Simulation summary

Formula, Case, Functional, Remark, Shift in adsorption energy vs. the clean surface (positive if weaker) [eV]
"Si3H8/Mo3Si(110) (Si termination, N(CH3)2 precoverage 3.7 nm⁻²)", simulation cell of 1.35 nm² in the surface plane, optB88-vdW//rev-vdW-DF2, "the same calculation in rev-vdW-DF2 missed its lab check on clean surfaces; the layer rearranges into a higher form than its reference, and a lower one may exist; an adsorbate has partly split; it may split as it lands; the search may have missed a lower arrangement of the layer", 0.47